{"formula": "amorphous Al2O3 with 7.2 OH/nm²", "case": "tetrakis(dimethylamido)hafnium adsorbed on a full inhibitor layer of butylphosphonic acid (bound by BuPO3H2 + OH* → PC4H10O3* + H2O; 5.4 per nm²), less one molecule per cell,, 1.11 nm² cell", "xc": "transition-state theory on ωB97M-V//r2SCAN+rVV10", "remark": "not checked against measurements; one patch of a glass that a learned potential made; the reference layer relaxed to a lower form; the slab has a lower form; with estimated vibrations", "Arrhenius activation energy of molecular desorption (250 °C) [eV]": 0.95, "log10 of the rate constant of molecular desorption in s⁻¹ (150 °C)": 7.8, "log10 of the rate constant of molecular desorption in s⁻¹ (250 °C)": 10.0, "log10 of the rate constant of molecular desorption in s⁻¹ (350 °C)": 11.4}
{"formula": "amorphous SiO2 with 4.1 OH/nm²", "case": "tetrakis(dimethylamido)molybdenum adsorbed, 1.45 nm² cell", "xc": "transition-state theory on r2SCAN+rVV10", "remark": "not checked against measurements; one patch of a glass that a learned potential made; the slab has a lower form", "Arrhenius activation energy of molecular desorption (250 °C) [eV]": 1.30, "log10 of the prefactor of molecular desorption in s⁻¹ (250 °C)": 19.6, "log10 of the rate constant of molecular desorption in s⁻¹ (150 °C)": 4.1, "log10 of the rate constant of molecular desorption in s⁻¹ (250 °C)": 7.1, "log10 of the rate constant of molecular desorption in s⁻¹ (350 °C)": 9.1, "log10 of the rate constant of molecular desorption in s⁻¹ (450 °C)": 10.5}
{"formula": "clean W(110)", "case": "trimethylaluminium adsorbed on a full inhibitor layer of acetic acid (bound by AcOH → C2H3O2* + ½ H2; 7.4 per nm²), 1.48 nm² cell", "xc": "transition-state theory on r2SCAN+rVV10", "remark": "not checked against measurements; with estimated vibrations", "Arrhenius activation energy of molecular desorption (250 °C) [eV]": 1.31, "log10 of the prefactor of molecular desorption in s⁻¹ (250 °C)": 19.3, "log10 of the rate constant of molecular desorption in s⁻¹ (150 °C)": 3.7, "log10 of the rate constant of molecular desorption in s⁻¹ (250 °C)": 6.7, "log10 of the rate constant of molecular desorption in s⁻¹ (350 °C)": 8.7}
{"formula": "Cu2O(100) with 5.6 bridging OH per nm² (a model of copper's native oxide)", "case": "tetrakis(dimethylamido)hafnium adsorbed on a full inhibitor layer of bis(dimethylamino)dimethylsilane (bound by SiMe2(NMe2)2 + H* → SiC4H12N* + C2H7N; 1.4 per nm²), less one molecule per cell,, 1.43 nm² cell", "xc": "transition-state theory on r2SCAN+rVV10", "remark": "not checked against measurements; with estimated vibrations", "Arrhenius activation energy of molecular desorption (250 °C) [eV]": 1.44, "log10 of the prefactor of molecular desorption in s⁻¹ (250 °C)": 22.3, "log10 of the rate constant of molecular desorption in s⁻¹ (150 °C)": 5.1, "log10 of the rate constant of molecular desorption in s⁻¹ (250 °C)": 8.4, "log10 of the rate constant of molecular desorption in s⁻¹ (350 °C)": 10.6}
{"formula": "clean Mo(110)", "case": "tetrakis(dimethylamido)titanium adsorbed, 1.12 nm² cell", "xc": "transition-state theory on optB88-vdW//r2SCAN+rVV10", "remark": "not checked against measurements", "Arrhenius activation energy of molecular desorption (250 °C) [eV]": 3.10, "log10 of the rate constant of molecular desorption in s⁻¹ (150 °C)": -13.6, "log10 of the rate constant of molecular desorption in s⁻¹ (250 °C)": -6.5, "log10 of the rate constant of molecular desorption in s⁻¹ (350 °C)": -1.7, "log10 of the rate constant of molecular desorption in s⁻¹ (450 °C)": 1.7}
{"formula": "bare C54 TiSi2(001) surface", "case": "dichlorobis(cyclopentadienyl)hafnium adsorbed, 1.57 nm² cell", "xc": "transition-state theory on rev-vdW-DF2//r2SCAN+rVV10", "remark": "not checked against measurements; the adsorbed molecule has a nearly broken bond; the slab has a lower form", "Arrhenius activation energy of molecular desorption (250 °C) [eV]": 2.27, "log10 of the rate constant of molecular desorption in s⁻¹ (150 °C)": -9.0, "log10 of the rate constant of molecular desorption in s⁻¹ (250 °C)": -3.8, "log10 of the rate constant of molecular desorption in s⁻¹ (350 °C)": -0.3, "log10 of the rate constant of molecular desorption in s⁻¹ (450 °C)": 2.2}
{"formula": "amorphous Si3N4 with 4.3 NH2 and 4.3 NH per nm²", "case": "dicarbonyl(methylcyclopentadienyl)(nitrosyl)molybdenum adsorbed on a full inhibitor layer of acetic acid (bound by AcOH + NH2* → C2H3O2* + NH3; 4.3 per nm²), 1.16 nm² cell", "xc": "transition-state theory on rev-vdW-DF2//r2SCAN+rVV10", "remark": "not checked against measurements; one patch of a glass that a learned potential made; the slab has a lower form; with estimated vibrations", "Arrhenius activation energy of molecular desorption (250 °C) [eV]": 0.64, "log10 of the rate constant of molecular desorption in s⁻¹ (150 °C)": 10.3, "log10 of the rate constant of molecular desorption in s⁻¹ (250 °C)": 11.8, "log10 of the rate constant of molecular desorption in s⁻¹ (350 °C)": 12.7}
{"formula": "clean Ru(0001)", "case": "(2,4-dimethylpentadienyl)(ethylcyclopentadienyl)ruthenium adsorbed on a full inhibitor layer of aniline (bound by aniline → C6H6N* + ½ H2; 1.9 per nm²), 1.57 nm² cell", "xc": "transition-state theory on optB88-vdW//r2SCAN+rVV10", "remark": "not checked against measurements; with estimated vibrations", "Arrhenius activation energy of molecular desorption (250 °C) [eV]": 1.03, "log10 of the rate constant of molecular desorption in s⁻¹ (150 °C)": 6.6, "log10 of the rate constant of molecular desorption in s⁻¹ (250 °C)": 9.0, "log10 of the rate constant of molecular desorption in s⁻¹ (350 °C)": 10.6}